DFT results

When an F atom (bonded to P; accepting 2 H bonds from O; one of 4 alike) of intact adsorbed PF5 on hydroxylated α-Al2O3(0001) termination with 15.3 μ-OH/nm² (coverage 0.73 per nm²) is calculated with PBEsol ΔSCF on r2SCAN+rVV10 geometries (remark: its lab check passed, but had no case like this; at best metastable, as a reacted form is lower; a bond of the surface opens), the F 1s binding energy (referenced to the vacuum level of the adsorbate-free surface, calibrated to one measured line) is 690.84 eV.

When an F atom (in F2Hf; bonded to Hf; one of 2 alike) of reacted HfF4 (split into F2Hf (on O) and 2 × F (on Si)) on dried a-SiO2 with strained, exposed Si atoms and 1.4 free OH groups per nm² (coverage 0.69 per nm²) is calculated with HSE06 ΔSCF on r2SCAN+rVV10 geometries (remark: its lab check passed, but had no case like this; one small patch, and a learned potential made the glass; the surface is metastable, as it has a lower form; other products may be lower), the F 1s binding energy (referenced to the vacuum level of the adsorbate-free surface, calibrated to one measured line) is 690.90 eV.